Relaxed structures from a DFT study of interstitial C near the interface of Al2O3 on 4H-SiC(0001)

They can include metastable forms and reference structures, such as a clean host or a free molecule. Learned potentials proposed many of the starting structures, and made any amorphous part.

A periodic cell (Al50C76H4O81Si75, net moment 2 μB), relaxed in r2SCAN:
286
Lattice="11.0974 0 0 -0.4268 11.0892 0 0.2194 0.2714 24.2736" pbc="T T T"
C 8.198 0.794 0.104
C 5.639 9.629 0.102
C 10.336 3.069 0.222
C 7.32 3.735 0.212
C 4.287 4.426 0.171
C 6.494 6.645 0.216
C 3.444 7.501 0.23
C 0.448 8.191 0.188
C 8.701 8.904 0.245
C 2.604 10.463 0.235
C 0.068 0.088 0.271
C 5.182 1.506 0.305
C 2.221 2.324 0.375
C 1.299 5.218 0.36
C 9.467 5.968 0.428
Si 6.508 0.261 0.774
Si 8.617 2.513 0.787
Si 5.613 3.259 0.838
Si 4.746 6.178 0.751
Si 1.714 6.994 0.831
Si 6.916 8.395 0.76
Si 3.984 9.209 0.791
Si 0.878 9.89 0.843
Si 9.014 10.676 0.845
Si 0.467 1.829 0.888
Si 7.736 5.439 0.9
Si 3.498 1.056 0.968
Si 2.644 4.044 1.003
Si 9.93 7.687 0.985
Si 10.713 4.728 1.05
C 3.998 9.23 2.618
C 6.496 0.301 2.698
C 8.61 2.515 2.72
C 5.602 3.26 2.747
C 4.736 6.222 2.701
C 1.757 6.959 2.738
C 6.937 8.434 2.687
C 0.922 9.911 2.737
C 9.039 10.66 2.745
C 3.474 1.045 2.82
C 0.5 1.787 2.785
C 7.734 5.461 2.788
C 9.896 7.695 2.845
C 2.619 4.023 2.853
C 10.724 4.73 2.881
Si 2.302 8.712 3.169
Si 5.218 7.949 3.316
Si 1.76 0.524 3.422
Si 9.873 1.293 3.394
Si 6.902 2.027 3.356
Si 3.909 2.779 3.433
Si 8.998 4.224 3.432
Si 6.014 4.99 3.385
Si 3.04 5.77 3.421
Si 8.172 7.194 3.401
Si 10.309 9.429 3.42
Si 7.329 10.16 3.363
Si 4.374 10.912 3.37
Si 0.911 3.497 3.465
Si 0.071 6.468 3.466
C 2.699 8.82 4.891
C 5.271 7.925 5.244
C 1.736 0.506 5.325
C 9.854 1.295 5.301
C 6.885 2.042 5.27
C 3.883 2.76 5.319
C 0.897 3.485 5.345
C 8.972 4.216 5.32
C 5.995 4.988 5.286
C 3.009 5.748 5.329
C -0.028 6.374 5.345
C 8.165 7.185 5.296
C 10.181 9.443 5.311
C 7.283 10.167 5.273
C 4.385 10.966 5.273
C 1.621 8.507 5.665
Si 6.476 0.337 5.912
Si 3.46 1.02 5.925
Si 8.563 2.513 5.936
Si 5.597 3.262 5.92
Si 7.707 5.471 5.925
Si 4.737 6.237 5.923
Si 9.845 7.683 5.936
Si 6.922 8.427 5.916
Si 4.117 9.235 5.888
Si 8.951 10.674 5.93
Si 0.464 1.765 5.952
Si 2.606 3.992 5.95
Si 10.666 4.679 5.96
Si 1.619 6.779 6.077
Si 0.693 9.969 6.063
C 6.43 0.295 7.803
C 3.449 1.03 7.809
C 0.458 1.769 7.842
C 8.551 2.51 7.829
C 5.594 3.263 7.81
C 2.598 3.985 7.84
C 10.692 4.711 7.849
C 7.717 5.48 7.811
C 4.734 6.219 7.814
C 9.848 7.697 7.819
C 6.864 8.432 7.81
C 3.868 9.164 7.778
C 8.979 10.663 7.826
C 1.718 6.883 7.928
C 0.841 9.928 7.916
Si 5.159 1.534 8.431
Si 4.31 4.489 8.448
Si 2.585 10.405 8.449
Si 8.115 0.786 8.461
Si 2.176 2.258 8.461
Si 10.258 2.989 8.464
Si 7.293 3.772 8.465
Si 1.301 5.173 8.523
Si 9.42 5.975 8.46
Si 6.444 6.705 8.46
Si 3.442 7.433 8.451
Si 0.445 8.163 8.497
Si 8.562 8.93 8.458
Si 5.581 9.657 8.46
Si 10.676 11.151 8.506
C 5.157 1.546 10.304
C 10.248 2.979 10.347
C 4.308 4.483 10.347
C 9.436 5.995 10.334
C 6.446 6.7 10.349
C 8.555 8.935 10.338
C 8.095 0.779 10.356
C 2.181 2.266 10.372
C 7.3 3.794 10.383
C 1.304 5.177 10.413
C 3.436 7.438 10.355
C 0.458 8.154 10.384
C 5.563 9.649 10.366
C 2.593 10.411 10.36
C 10.694 11.125 10.378
Si 0.457 1.766 10.943
Si 8.529 2.5 10.919
Si 5.601 3.261 10.937
Si 8.967 10.653 10.946
Si 6.382 0.289 10.988
Si 3.473 1.052 10.968
Si 2.61 3.986 10.973
Si 10.663 4.719 10.974
Si 7.763 5.538 11.05
Si 4.743 6.216 10.954
Si 1.734 6.906 10.985
Si 9.834 7.716 10.988
Si 6.852 8.419 11.009
Si 3.857 9.155 10.966
Si 0.887 9.879 10.974
H 0.508 1.744 12.416
H 4.708 6.191 12.446
O 6.163 0.332 12.618
O 3.618 1.137 12.646
O 8.409 2.449 12.58
O 5.587 3.186 12.609
O 10.552 4.676 12.556
O 1.83 6.862 12.649
O 9.725 7.894 12.64
O 6.885 8.29 12.609
O 3.739 9.243 12.621
O 0.883 9.687 12.62
O 9.036 10.729 12.58
O 2.764 4.002 12.651
O 7.971 5.709 12.681
Al 4.24 10.816 13.486
Al 3.987 2.889 13.582
Al 8.089 7.435 13.573
Al 9.333 4.112 13.684
Al 2.004 8.487 13.688
Al 10.156 9.435 13.715
Al 9.553 1.049 13.772
Al 6.888 2.369 13.768
Al 2.554 5.434 13.937
O 10.311 2.627 14.145
O 10.485 11.131 14.414
O 7.949 1.036 14.618
O 5.13 1.944 14.646
O 7.721 3.777 14.61
O 8.68 8.92 14.632
O 2.712 10.153 14.609
O 3.931 4.401 14.738
O 2.882 7.098 14.737
O 0.461 8.746 14.786
O 2.041 1.716 14.859
Al 1.103 11.085 14.864
Al 0.701 2.828 15.048
O 1.258 4.574 14.959
O 9.75 5.238 15.068
O 5.157 10.448 15.136
O 7.605 6.829 15.251
Al 7.922 5.147 15.747
Al 6.68 11.178 15.786
Al 0.132 5.513 15.98
Al 3.83 9.619 16.073
Al 8.139 8.389 16.235
Al 4.74 1.393 16.262
Al 4.442 4.413 16.421
Al 2.848 7.175 16.495
O 10.963 2.409 16.625
O 0.984 6.898 16.644
Al 0.377 8.625 16.611
O 0.597 10.698 16.608
O 6.232 4.398 16.762
O 4.537 8.008 16.831
O 6.398 1.387 16.899
O 2.319 8.896 16.858
O 7.369 10.02 16.906
O 3.479 11.129 17.03
O 4.054 2.794 17.139
O 9.704 8.462 17.154
O 8.875 5.074 17.33
O 3.257 5.548 17.27
Al 0.236 0.963 17.552
O 0.339 4.72 17.635
Al 6.85 2.956 17.691
Al 10.033 3.585 17.741
O 7.291 7.452 17.727
Al 1.922 10.465 17.854
O 8.531 2.629 18.07
Al 5.626 7.782 18.217
O 1.848 1.128 18.363
Al 1.873 5.192 18.406
Al 8.646 6.489 18.37
O 9.662 11.234 18.529
Al 3.28 2.141 18.584
O 0.587 9.075 18.604
Al 7.127 10.318 18.687
O 5.545 9.493 18.883
Al 9.908 9.084 18.973
O 10.632 2.629 19.216
O 2.379 3.582 19.199
Al 9.153 1.472 19.385
O 6.17 3.467 19.356
O 9.834 7.245 19.426
O 2.678 10.041 19.366
O 7.374 0.822 19.547
O 4.605 1.205 19.469
O 5.362 6.46 19.521
O 8.196 9.299 19.604
O 1.695 6.452 19.68
Al 4.306 10.485 19.654
O 8.139 5.518 19.776
Al 1.792 8.423 19.814
Al 6.478 5.122 19.947
Al 1.01 2.851 20.094
Al 5.929 2.053 20.449
O 3.416 8.154 20.549
Al 9.443 6.284 20.926
O 10.228 9.719 20.923
O 1.526 1.382 21.016
Al 4.427 6.908 21.071
O 9.634 1.185 21.18
O 0.676 4.186 21.175
Al 1.51 5.813 21.423
Al 8.551 9.19 21.396
O 4.539 10.342 21.416
Al 11.166 0.28 21.469
O 1.384 9.058 21.506
O 4.43 2.57 21.595
O 3.425 5.477 21.595
O 11.029 6.834 21.738
O 8.303 7.405 21.718
O 7.214 2.345 21.787
O 6.453 5.151 21.785
O 5.753 7.892 21.837
O 7.315 10.381 21.926
O 9.257 4.688 22.019
Al 3.046 9.339 22.001
Al 2.987 1.458 22.104
Al 8.288 0.959 22.366
Al 5.804 9.619 22.429
Al 7.664 3.96 22.52
Al 0.017 8.507 22.524
Al 3.945 4.072 22.612
Al 6.898 6.792 22.562
Al 10.853 4.192 22.73
O 2.748 10.969 22.986
O 0.387 0.408 23.122
O 3.517 8.006 23.063
O 9.404 9.161 23.103
O 2.612 2.822 23.172
O 1.241 5.238 23.209
H 5.366 1.776 23.484
H 9.737 6.286 23.614

A periodic cell (Al50C76H4O81Si75, charge -1, net moment 1 μB), relaxed in r2SCAN:
286
Lattice="11.0974 0 0 -0.4268 11.0892 0 0.2194 0.2714 24.2736" pbc="T T T"
C 2.573 10.447 0.035
C 0.405 8.117 0.129
C 8.135 0.78 0.203
C 7.282 3.717 0.24
C 4.26 4.418 0.199
C 6.472 6.633 0.237
C 3.413 7.485 0.234
C 8.676 8.885 0.248
C 5.572 9.611 0.183
C 5.112 1.478 0.345
C 10.296 3.063 0.254
Si 0.794 9.923 0.314
C 2.183 2.309 0.382
C 1.271 5.21 0.394
C 9.434 5.954 0.45
Si 6.448 0.254 0.833
Si 8.579 2.499 0.836
Si 4.722 6.169 0.77
Si 6.877 8.382 0.795
Si 3.877 9.192 0.848
Si 0.433 1.779 0.873
Si 5.572 3.229 0.865
Si 7.707 5.419 0.924
Si 1.692 6.998 0.858
Si 8.98 10.655 0.882
Si 3.391 0.985 0.987
Si 2.611 4.02 1.017
Si 9.902 7.68 0.994
Si 10.681 4.715 1.076
C 1.018 10.527 1.919
C 4.717 6.212 2.715
C 6.891 8.425 2.723
C 6.448 0.274 2.756
C 0.444 1.819 2.802
C 8.577 2.507 2.766
C 5.587 3.258 2.772
C 7.712 5.453 2.811
C 1.738 6.947 2.779
C 3.85 9.193 2.757
C 9.029 10.64 2.783
C 3.489 1.053 2.856
C 2.599 4 2.866
C 10.696 4.74 2.908
C 9.86 7.688 2.855
C 0.884 9.853 3.187
Si 1.746 0.564 3.416
Si 9.86 1.292 3.425
Si 6.87 2.01 3.389
Si 5.999 4.981 3.402
Si 3.028 5.735 3.422
Si 8.141 7.184 3.419
Si 5.16 7.943 3.354
Si 7.304 10.151 3.393
Si 4.317 10.897 3.433
Si 3.905 2.767 3.454
Si 0.879 3.502 3.48
Si 8.979 4.219 3.458
Si 0.045 6.471 3.478
Si 2.192 8.636 3.502
Si 10.252 9.393 3.524
C 9.859 1.289 5.332
C 6.867 2.019 5.303
C 3.894 2.776 5.343
C 8.993 4.236 5.347
C 6.007 4.989 5.307
C 3.031 5.731 5.326
C 8.146 7.198 5.321
C 5.166 7.942 5.281
C 7.296 10.153 5.303
C 4.305 10.892 5.33
C 1.757 0.604 5.37
C 0.895 3.513 5.362
C 0.046 6.47 5.364
C 2.199 8.655 5.383
C 10.257 9.418 5.394
Si 6.44 0.293 5.934
Si 5.6 3.263 5.94
Si 7.714 5.477 5.945
Si 4.738 6.223 5.937
Si 6.867 8.432 5.934
Si 0.905 9.936 5.937
Si 3.452 1.05 5.959
Si 0.475 1.786 5.974
Si 8.568 2.51 5.952
Si 2.609 4.003 5.956
Si 10.708 4.738 5.968
Si 1.757 6.948 5.986
Si 9.849 7.696 5.975
Si 3.896 9.167 5.962
Si 8.991 10.657 5.964
C 6.44 0.293 7.829
C 3.467 1.043 7.848
C 8.563 2.517 7.847
C 5.605 3.267 7.833
C 2.609 3.999 7.848
C 7.726 5.484 7.833
C 4.741 6.222 7.836
C 9.855 7.696 7.849
C 6.864 8.433 7.833
C 0.904 9.905 7.842
C 8.994 10.66 7.848
C 0.466 1.78 7.862
C 10.708 4.733 7.856
C 1.752 6.939 7.868
C 3.891 9.171 7.857
Si 8.132 0.788 8.47
Si 5.173 1.538 8.454
Si 2.186 2.271 8.471
Si 10.274 3 8.47
Si 7.303 3.776 8.479
Si 4.32 4.493 8.462
Si 1.322 5.217 8.487
Si 9.431 5.98 8.476
Si 6.452 6.707 8.48
Si 3.46 7.446 8.483
Si 0.469 8.178 8.476
Si 8.569 8.929 8.47
Si 5.593 9.661 8.491
Si 2.605 10.411 8.476
Si 10.718 11.132 8.462
C 5.174 1.55 10.328
C 9.449 5.997 10.347
C 10.722 11.115 10.349
C 8.113 0.782 10.368
C 2.193 2.277 10.383
C 10.263 2.987 10.355
C 7.312 3.796 10.399
C 4.321 4.487 10.362
C 1.323 5.201 10.392
C 6.46 6.701 10.374
C 3.452 7.44 10.384
C 0.479 8.162 10.375
C 8.566 8.935 10.351
C 5.583 9.655 10.403
C 2.606 10.419 10.385
Si 0.471 1.76 10.929
Si 8.545 2.505 10.922
Si 8.993 10.655 10.936
Si 6.402 0.297 11.01
Si 3.483 1.061 10.977
Si 5.612 3.265 10.953
Si 2.618 3.999 10.969
Si 10.686 4.727 10.972
Si 4.756 6.215 10.976
Si 1.746 6.916 10.989
Si 9.854 7.719 10.985
Si 6.869 8.42 11.03
Si 3.872 9.163 10.987
Si 0.903 9.882 10.976
Si 7.78 5.536 11.061
H 0.509 1.709 12.404
H 4.72 6.183 12.47
O 6.182 0.358 12.645
O 8.418 2.454 12.584
O 5.591 3.191 12.627
O 10.587 4.682 12.556
O 9.752 7.894 12.642
O 6.909 8.28 12.63
O 3.746 9.254 12.645
O 0.887 9.689 12.625
O 9.074 10.737 12.573
O 3.624 1.144 12.655
O 2.765 4.012 12.652
O 8.008 5.689 12.698
O 1.832 6.87 12.656
Al 4.248 10.837 13.507
Al 3.981 2.883 13.588
Al 8.125 7.432 13.579
Al 9.334 4.124 13.662
Al 2.02 8.496 13.691
Al 10.182 9.443 13.711
Al 9.571 1.054 13.771
Al 6.895 2.354 13.763
Al 2.561 5.441 13.929
O 10.322 2.637 14.125
O 10.5 11.139 14.427
O 7.966 1.03 14.62
O 5.114 1.922 14.649
O 7.725 3.767 14.612
O 8.711 8.914 14.633
O 2.724 10.164 14.629
O 3.93 4.395 14.743
O 2.891 7.1 14.739
O 0.482 8.759 14.793
O 2.062 1.725 14.851
O 1.266 4.583 14.948
Al 1.117 11.091 14.88
Al 0.715 2.835 15.021
O 9.756 5.24 15.057
O 5.166 10.438 15.147
O 7.618 6.829 15.251
Al 7.928 5.143 15.736
Al 6.688 11.177 15.786
Al 0.14 5.52 15.965
Al 3.843 9.607 16.089
Al 8.151 8.387 16.232
Al 4.733 1.382 16.269
Al 4.437 4.406 16.426
Al 2.85 7.166 16.497
O 10.987 2.408 16.59
O 0.987 6.904 16.635
Al 0.387 8.631 16.616
O 0.624 10.705 16.621
O 6.223 4.397 16.762
O 4.541 7.973 16.821
O 6.394 1.387 16.882
O 2.334 8.889 16.88
O 7.376 10.009 16.894
O 3.497 11.114 17.059
O 4.055 2.785 17.154
O 9.713 8.465 17.15
O 8.878 5.068 17.315
O 3.25 5.536 17.275
Al 0.255 0.983 17.557
O 0.344 4.722 17.615
Al 6.839 2.951 17.681
Al 10.043 3.581 17.695
O 7.289 7.441 17.725
Al 1.932 10.455 17.883
O 8.532 2.624 17.998
Al 5.618 7.745 18.22
O 1.863 1.121 18.385
Al 1.869 5.179 18.411
Al 8.629 6.463 18.369
O 9.665 11.213 18.475
Al 3.291 2.14 18.609
O 0.592 9.059 18.612
Al 7.109 10.28 18.674
O 5.529 9.464 18.832
Al 9.9 9.063 18.967
O 10.656 2.601 19.132
O 2.367 3.573 19.213
Al 9.108 1.452 19.279
O 6.192 3.437 19.356
O 9.814 7.224 19.417
O 2.676 10.039 19.409
O 7.327 0.803 19.467
O 4.591 1.198 19.514
O 5.367 6.436 19.539
O 8.187 9.293 19.61
Al 4.327 10.472 19.646
O 1.684 6.426 19.689
O 8.132 5.477 19.763
Al 1.788 8.39 19.826
Al 6.471 5.089 19.971
Al 0.978 2.845 20.091
Al 5.989 2.018 20.467
O 3.427 8.121 20.524
Al 9.417 6.234 20.915
O 10.23 9.701 20.903
O 9.554 1.187 20.978
O 1.479 1.381 21.046
Al 4.436 6.899 21.111
O 0.651 4.155 21.193
Al 11.076 0.312 21.327
Al 1.506 5.772 21.438
Al 8.549 9.166 21.408
O 4.657 10.259 21.362
O 1.387 8.983 21.534
O 4.462 2.632 21.573
O 3.414 5.47 21.615
O 11.003 6.76 21.703
O 8.295 7.37 21.702
O 7.261 2.295 21.812
O 6.449 5.124 21.802
O 5.769 7.875 21.869
Al 3.045 1.518 22.016
O 9.233 4.66 22.027
Al 3.089 9.326 21.95
O 7.377 10.374 22.007
Al 8.491 0.935 22.454
Al 7.65 3.91 22.549
Al -0.005 8.384 22.506
Al 5.843 9.619 22.487
Al 3.951 4.076 22.644
Al 6.906 6.765 22.587
O 2.872 11.02 22.745
Al 10.825 4.177 22.761
O 10.662 0.692 22.966
O 3.52 7.999 23.063
O 9.403 9.085 23.106
O 2.624 2.794 23.173
O 1.218 5.231 23.232
H 5.341 1.73 23.523
H 9.701 6.262 23.635
C 11.212 0.413 24.265

A periodic cell (Al50C76H4O81Si75, net moment 2 μB), relaxed in r2SCAN:
286
Lattice="11.0974 0 0 -0.4268 11.0892 0 0.2194 0.2714 24.2736" pbc="T T T"
C 11.016 0.158 0.001
C 2.585 10.481 0.04
C 0.411 8.142 0.114
C 8.148 0.788 0.191
C 10.3 3.083 0.249
C 7.294 3.731 0.233
C 4.268 4.432 0.191
C 6.476 6.644 0.233
C 3.415 7.505 0.241
C 5.574 9.62 0.184
C 5.143 1.499 0.328
C 8.676 8.899 0.252
Si 0.814 9.943 0.294
C 2.194 2.329 0.363
C 1.275 5.228 0.389
C 9.442 5.973 0.45
Si 6.462 0.258 0.825
Si 0.435 1.816 0.848
Si 8.584 2.509 0.827
Si 4.727 6.183 0.766
Si 6.88 8.391 0.796
Si 3.438 1.033 0.948
Si 5.586 3.251 0.856
Si 7.713 5.433 0.919
Si 1.695 7.016 0.852
Si 3.884 9.205 0.853
Si 8.99 10.665 0.877
Si 2.618 4.041 1.004
Si 9.907 7.699 0.989
Si 10.686 4.733 1.071
C 0.925 10.353 1.969
C 6.444 0.28 2.75
C 4.717 6.215 2.713
C 6.891 8.427 2.725
C 3.457 1.034 2.822
C 0.46 1.795 2.781
C 8.582 2.509 2.759
C 5.585 3.254 2.765
C 7.714 5.455 2.807
C 1.734 6.958 2.781
C 3.851 9.195 2.763
C 9.023 10.643 2.786
C 2.598 4.003 2.855
C 10.698 4.737 2.904
C 9.869 7.697 2.858
C 0.874 9.833 3.225
Si 9.853 1.288 3.422
Si 6.872 2.012 3.388
Si 3.898 2.768 3.441
Si 5.998 4.982 3.402
Si 3.03 5.737 3.423
Si 8.14 7.184 3.422
Si 5.165 7.94 3.36
Si 7.295 10.152 3.397
Si 4.318 10.893 3.429
Si 1.747 0.599 3.479
Si 0.884 3.502 3.472
Si 8.979 4.221 3.457
Si 0.046 6.469 3.486
Si 2.224 8.615 3.531
Si 10.207 9.392 3.56
C 9.856 1.283 5.327
C 6.865 2.016 5.299
C 3.888 2.761 5.33
C 8.991 4.232 5.344
C 6.003 4.983 5.304
C 3.029 5.723 5.324
C 8.143 7.193 5.321
C 5.164 7.937 5.283
C 7.291 10.15 5.304
C 4.303 10.888 5.324
C 1.749 0.573 5.377
C 0.893 3.498 5.353
C 0.045 6.464 5.368
C 2.2 8.645 5.4
C 10.245 9.41 5.416
Si 6.44 0.291 5.938
Si 5.597 3.257 5.939
Si 7.71 5.471 5.948
Si 4.737 6.217 5.941
Si 6.864 8.427 5.94
Si 3.461 1.04 5.965
Si 0.461 1.781 5.98
Si 8.564 2.508 5.954
Si 2.607 3.994 5.955
Si 10.704 4.73 5.971
Si 1.755 6.934 5.998
Si 9.841 7.681 5.989
Si 3.9 9.162 5.973
Si 0.896 9.906 5.972
Si 8.981 10.655 5.978
C 6.436 0.288 7.827
C 3.461 1.035 7.844
C 8.56 2.511 7.845
C 5.6 3.26 7.828
C 2.607 3.991 7.843
C 7.723 5.478 7.832
C 4.739 6.216 7.835
C 6.862 8.427 7.834
C 0.466 1.77 7.859
C 10.707 4.724 7.855
C 1.75 6.931 7.873
C 9.852 7.687 7.856
C 3.89 9.166 7.861
C 0.901 9.895 7.855
C 8.99 10.656 7.854
Si 8.127 0.785 8.477
Si 5.17 1.533 8.455
Si 2.184 2.266 8.475
Si 10.271 2.994 8.472
Si 7.299 3.77 8.481
Si 4.318 4.487 8.463
Si 1.32 5.208 8.492
Si 9.427 5.97 8.482
Si 6.449 6.7 8.484
Si 3.46 7.439 8.489
Si 0.465 8.165 8.488
Si 8.566 8.922 8.477
Si 5.593 9.656 8.496
Si 2.605 10.403 8.485
Si 10.713 11.125 8.472
C 5.17 1.544 10.325
C 9.447 5.989 10.349
C 8.11 0.777 10.37
C 2.191 2.271 10.382
C 10.261 2.98 10.353
C 7.309 3.79 10.396
C 4.318 4.48 10.36
C 1.321 5.193 10.392
C 6.457 6.695 10.374
C 3.45 7.434 10.386
C 0.476 8.154 10.38
C 8.564 8.93 10.354
C 5.581 9.649 10.403
C 2.604 10.413 10.387
C 10.72 11.109 10.353
Si 0.469 1.755 10.933
Si 8.542 2.5 10.925
Si 8.989 10.65 10.942
Si 6.399 0.291 11.012
Si 3.481 1.055 10.981
Si 5.609 3.259 10.954
Si 2.616 3.992 10.972
Si 10.684 4.72 10.974
Si 4.755 6.208 10.979
Si 1.745 6.909 10.993
Si 9.851 7.712 10.991
Si 6.866 8.415 11.033
Si 3.871 9.156 10.991
Si 0.901 9.876 10.98
Si 7.777 5.53 11.065
H 0.509 1.707 12.407
H 4.72 6.176 12.471
O 6.179 0.351 12.644
O 8.418 2.453 12.584
O 5.589 3.186 12.625
O 10.584 4.673 12.557
O 9.749 7.888 12.644
O 6.904 8.276 12.632
O 3.745 9.248 12.646
O 0.887 9.684 12.627
O 9.072 10.734 12.576
O 3.621 1.138 12.655
O 2.762 4.006 12.651
O 8.003 5.687 12.698
O 1.831 6.862 12.657
Al 4.248 10.83 13.508
Al 3.978 2.88 13.591
Al 8.121 7.429 13.582
Al 9.336 4.117 13.668
Al 2.019 8.488 13.694
Al 10.182 9.437 13.715
Al 9.571 1.049 13.777
Al 6.894 2.354 13.766
Al 2.56 5.437 13.931
O 10.323 2.632 14.132
O 10.503 11.134 14.427
O 7.965 1.028 14.62
O 5.116 1.921 14.648
O 7.725 3.765 14.614
O 8.707 8.915 14.632
O 2.724 10.161 14.629
O 3.929 4.393 14.74
O 2.89 7.097 14.738
O 0.48 8.745 14.79
O 2.064 1.726 14.851
O 1.265 4.581 14.95
Al 1.122 11.093 14.873
Al 0.716 2.834 15.027
O 9.755 5.239 15.059
O 5.165 10.437 15.147
O 7.617 6.829 15.254
Al 7.925 5.142 15.735
Al 6.687 11.175 15.784
Al 0.139 5.52 15.964
Al 3.843 9.607 16.087
Al 8.152 8.388 16.23
Al 4.734 1.38 16.267
Al 4.438 4.406 16.422
Al 2.854 7.165 16.495
O 10.989 2.404 16.599
O 0.991 6.899 16.642
Al 0.391 8.627 16.611
O 0.627 10.698 16.614
O 6.224 4.399 16.757
O 4.544 7.978 16.817
O 6.394 1.383 16.884
O 2.335 8.886 16.882
O 7.379 10.011 16.897
O 4.056 2.785 17.149
O 9.717 8.467 17.146
O 3.499 11.112 17.062
O 8.871 5.061 17.317
O 3.255 5.538 17.273
Al 0.256 0.968 17.544
O 0.338 4.722 17.615
Al 6.844 2.952 17.668
Al 10.041 3.579 17.699
O 7.297 7.446 17.727
Al 1.933 10.454 17.879
O 8.533 2.613 17.994
Al 5.625 7.751 18.207
O 1.858 1.12 18.381
Al 1.865 5.185 18.401
Al 8.633 6.461 18.364
O 9.675 11.216 18.489
Al 3.284 2.143 18.598
O 0.59 9.067 18.616
Al 7.11 10.287 18.673
O 5.533 9.465 18.84
Al 9.899 9.061 18.955
O 10.637 2.621 19.158
O 2.366 3.578 19.207
Al 9.115 1.458 19.285
O 6.198 3.439 19.348
O 9.813 7.23 19.413
O 2.681 10.037 19.404
O 7.324 0.807 19.48
O 4.584 1.205 19.515
O 5.373 6.437 19.525
O 8.195 9.308 19.612
Al 4.327 10.48 19.636
O 1.686 6.433 19.683
O 8.137 5.482 19.767
Al 1.79 8.397 19.819
Al 6.477 5.09 19.958
Al 0.98 2.854 20.086
Al 5.994 2.019 20.449
O 3.421 8.119 20.532
Al 9.42 6.246 20.91
O 10.234 9.686 20.935
O 9.552 1.17 20.992
O 1.491 1.384 21.038
Al 4.446 6.894 21.076
O 0.664 4.164 21.196
Al 11.085 0.31 21.327
Al 1.511 5.786 21.428
Al 8.537 9.174 21.406
O 4.636 10.273 21.364
O 1.393 9.015 21.531
O 4.474 2.635 21.575
O 3.421 5.482 21.61
O 11.008 6.777 21.7
O 8.295 7.379 21.703
O 7.259 2.304 21.81
O 6.447 5.128 21.796
O 5.759 7.875 21.863
Al 3.093 9.331 21.942
Al 3.052 1.527 22.002
O 9.238 4.672 22.029
O 7.356 10.375 22.005
Al 8.452 0.941 22.432
Al 7.654 3.922 22.538
Al -0.02 8.42 22.47
Al 5.826 9.615 22.483
Al 3.967 4.09 22.627
Al 6.902 6.77 22.578
Al 10.832 4.193 22.751
O 2.872 11.036 22.784
O 10.725 0.706 22.973
O 3.524 8.036 23.079
O 9.389 9.102 23.114
O 2.63 2.811 23.158
O 1.22 5.25 23.23
H 5.369 1.754 23.507
H 9.71 6.284 23.635
